DFT results

A S_Ge-Bi_Ge pair in alpha-Ge (at the measured lattice, charge 0, spin 1/2, about Cs symmetry, nucleus: Ge with 4 Ge at 2.44 to 2.45 Å, 2.44 Å from the atom with the most spin, mean of 2 alike) was studied in DD-PBE0 on HSE06 geometries (remark: this charge is never the stable one; sensitive to the k-mesh; the isotropic part lacks core polarization), where its a_iso(⁷³Ge) equals -19.9 MHz and its anisotropic ⁷³Ge hyperfine coupling constant b (A∥ = a + 2b) equals -2.32 MHz.
Within DD-PBE0 on HSE06 geometries, a H_i-Al_Ge pair in hexagonal GeO2 (charge +1, spin 1/2, about C1 symmetry, nucleus: Ge with 4 O at 1.73 to 1.74 Å, 3.56 Å from the atom with the most spin) (remark: HSE06, which gave the structure, may spread the hole too far; the isotropic part lacks core polarization) is found to have an a_iso(⁷³Ge) of 0.68 MHz and an anisotropic ⁷³Ge hyperfine coupling constant b (A∥ = a + 2b) of -0.06 MHz.
Within DD-PBE0 on HSE06 geometries, a Cd_Si center in zinc blende SiGe in F-43m, cubic (an ordered alloy, charge 0, spin 1, about C3v symmetry, nucleus: Ge with 3 Si at 2.36 to 2.38 Å and 1 Cd at 2.60 Å, with the most spin, mean of 3 alike) (remark: the ground state is unsure; probably depends on the cell's size; the isotropic part lacks core polarization) is found to have an a_iso(⁷³Ge) of -8.19 MHz and an anisotropic ⁷³Ge hyperfine coupling constant b (A∥ = a + 2b) of -5.23 MHz.
A Ge_Al-Ca_Al pair in α-Al2O3 (charge +2, spin 1, about C1 symmetry, nucleus: Ge with 6 O at 1.87 to 1.93 Å, part of the defect, 5.3 Å from the atom with the most spin) was studied in DD-PBE0 on HSE06 geometries (remark: the isotropic part lacks core polarization), where its a_iso(⁷³Ge) equals 0.10 MHz and its anisotropic ⁷³Ge hyperfine coupling constant b (A∥ = a + 2b) equals -0.02 MHz.